amorphous MoO3 with 4.1 OH per nm² (a model of molybdenum's native oxide), carrying the product of MoOCl4 → MoOCl3* + Cl*, reaction MoOCl3* + H2 → MoHCl3(OH)*, slab cell with a surface area of 1.46 nm²
functional: r²SCAN+rVV10
remark: one patch of a glass that a learned potential made; the precursor's own reaction is doubtful
Bader atomic charge of the Mo atom taking part in the reaction, at the transition state: 2.44 e
Bader atomic charge of the O atom taking part in the reaction, at the transition state: -0.78 e

bare molybdenum(110), reaction CoCp(CO)2 → C7H4CoO2* + H* (by C-H scission; CoCp(CO)2 = dicarbonyl(cyclopentadienyl)cobalt), slab cell with a surface area of 1.12 nm²
functional: r²SCAN+rVV10
Bader atomic charge of the Mo atom taking part in the reaction, at the transition state: 0.26 e
Bader atomic charge of the C atom taking part in the reaction, at the transition state: -0.34 e
Bader atomic charge of the H atom taking part in the reaction, at the transition state: -0.12 e

hydroxylated (0001) face of hexagonal La2O3 at an areal OH density of 10.0 nm⁻², reaction O-H* + MoCl5 → O-MoCl4* + HCl, slab cell with a surface area of 1.20 nm²
functional: r²SCAN+rVV10
remark: the saddle covers only an earlier part of the step; the saddle covers only part of the step; the saddle may be that of another motion; the slab has a lower form; the surface has many forms, and lower ones may exist
Bader atomic charge of the Mo atom taking part in the reaction, at the transition state: 2.21 e
Bader atomic charge of the Cl atom taking part in the reaction, at the transition state: -0.77 e

amorphous Ta2O5 with 4.7 OH per nm², carrying the product of O-H* + MoO2(acac)2 → O-MoO2(acac)* + Hacac, reaction MoO2(acac)* + H2 → MoHO2* + Hacac, 1.27 nm² cell
functional: r²SCAN+rVV10
remark: one patch of a glass that a learned potential made; the precursor's own reaction is doubtful; the reference surface relaxed to a lower form; the slab has a lower form
Bader atomic charge of the Mo atom taking part in the reaction, at the transition state: 2.69 e

bare iridium(111), reaction MoCl5 → MoCl4* + Cl* at a full inhibitor layer of aniline (bound by aniline → aniline*; 1.3 per nm²), slab cell with a surface area of 1.59 nm²
functional: r²SCAN+rVV10
Bader atomic charge of the Mo atom taking part in the reaction, at the transition state: 1.62 e
Bader atomic charge of the Cl atom taking part in the reaction, at the transition state: -0.52 e

hydroxylated monoclinic ZrO2(-111), with 4.5 bridging OH per nm², carrying the product of O-H* + MoO2(acac)2 → O-MoO2(acac)* + Hacac, reaction MoO2(acac)* + H2 → MoHO2* + Hacac, slab cell with a surface area of 1.33 nm²
functional: r²SCAN+rVV10
Bader atomic charge of the Mo atom taking part in the reaction, at the transition state: 2.69 e

bare W(110), reaction MoCl5 → MoCl4* + Cl* at a full inhibitor layer of phenol (bound by phenol → C6H5O* + ½ H2; 2.7 per nm²), 1.48 nm² cell
functional: r²SCAN+rVV10
remark: the inhibitors move aside, over an unknown barrier
Bader atomic charge of the Mo atom taking part in the reaction, at the transition state: 1.13 e
Bader atomic charge of the Cl atom taking part in the reaction, at the transition state: -0.59 e

Cu2O(100) surface with 5.6 bridging OH per nm² (a model of copper's native oxide), on which O-H* + MoOCl4 has given O-MoOCl3* + HCl, carrying that product, reaction MoOCl3* + H2 → MoHCl3(OH)*, slab cell with a surface area of 1.43 nm²
functional: r²SCAN+rVV10
remark: the precursor's own reaction is doubtful
Bader atomic charge of the Mo atom taking part in the reaction, at the transition state: 2.23 e
Bader atomic charge of the O atom taking part in the reaction, at the transition state: -0.89 e

bare copper(111), reaction Mo(PhEt)2 → Mo(PhEt)* + PhEt* (Mo(PhEt)2 = bis(ethylbenzene)molybdenum), slab cell with a surface area of 1.48 nm²
functional: r²SCAN+rVV10
remark: the saddle covers only part of the step
Bader atomic charge of the Mo atom taking part in the reaction, at the transition state: 1.10 e